RhAl (No. 221), vacancy-assisted Ni migration, substituting for Al, as a complex with a vacant Al site by optB86b-vdW on r²SCAN geometries (remark: not checked against measurements) => solute-vacancy binding energy (positive if they attract) -0.17 eV
WC (P-6m2), Pt migration by the vacancy mechanism, on W's site, paired with a vacancy of W by r²SCAN (remark: not checked against measurements) => solute-vacancy binding energy (positive if they attract) 0.94 eV
Ru2Al3 (I4/mmm), W migration by the vacancy mechanism, on Al's site, paired with a vacancy of Al by r²SCAN (remark: not checked against measurements) => solute-vacancy binding energy (positive if they attract) 0.23 eV
ZrN (No. 225), vacancy-assisted Fe migration, substituting for Zr, as a complex with a vacant Zr site by r²SCAN (remark: not checked against measurements) => solute-vacancy binding energy (positive if they attract) 0.05 eV
V2N (No. 162), vacancy-assisted Sb migration, V-site substitutional–vacancy pair, vacancy also on the V site by r²SCAN (remark: not checked against measurements; the host rearranges differently round the pair and the lone vacancy) => solute-vacancy binding energy (positive if they attract) 2.25 eV
RuTi (Pm-3m), Mg migration by the vacancy mechanism, on Ti's site, paired with a vacancy of Ti by r²SCAN (remark: not checked against measurements; may not be converged with the cell's size) => solute-vacancy binding energy (positive if they attract) -0.26 eV